Calculated properties

| Compound | Space group | Case | Method | Remark | Result |
|---|---|---|---|---|---|
| LaBiAl2O6 | I-42m, No. 121 | (001) in-plane biaxial strain of +1.2% | MACE-MPA-0 (machine-learned potential) | - | strain energy per atom 2.679 meV atom⁻¹; average in-plane normal stress (+ tensile, − compressive) 3.136 GPa |
| InGa3Al2Sb6 | P3m1, No. 156 | - | DFT-PBE | - | G_H 25.75 GPa; Young's modulus (Voigt–Reuss–Hill average) 64.70 GPa; elastic stiffness c11 82.13 GPa; elastic stiffness c12 27.69 GPa; elastic stiffness c13 22.55 GPa; elastic stiffness c33 88.41 GPa |
| Fe6GaSn | P-6m2, No. 187 | AFM stacking of FM (0001) layers | DFT-PBEsol | - | average DOS within approximately ±0.2 eV of the Fermi level 1.139 states/eV per atom; spin polarization P close to the Fermi level -0.08 %; largest on-site spin moment 1.897 Bohr magnetons; E − E_FM (reference started ferromagnetic) 153.9 meV per Fe atom |
| Ba3Zr2SnO9 | P4/mmm, No. 123 | - | DFT-PBE | doubtful: it includes the strain energy of another functional's geometry | ΔH_f -2.9 eV atom⁻¹ |